Simulation summary

Q: What does DFT (PBEsol) give for neutral Vac_{O} (next to 1 W) in Ba3Sc2WO9 in P-3m1 (30-atom supercell, referenced to the pure elements) (remark: doubtful)?
A: The E_f is 6.06 eV.

Task: estimate the r2SCAN+D3(BJ)-ATM result for neutral Hg_{Se} (site 5 of 7) in Cd5Hg2Se7 in P1 (28-atom supercell, referenced to the pure elements).
Answer: E_f 3.19 eV

Task: estimate the HSE06 hybrid DFT result for neutral Vac_{Si} (site 6 of 8) in Si2CGe in Cm (48-atom supercell, referenced to the pure elements) (remark: doubtful: it includes the strain energy of another functional's geometry).
Answer: E_f 3.49 eV

Task: estimate the DFT (PBEsol) result for neutral In_{i} in ordered In0.375Ga0.5Al0.125N in Pm (32-atom supercell, referenced to the pure elements).
Answer: E_f 6.33 eV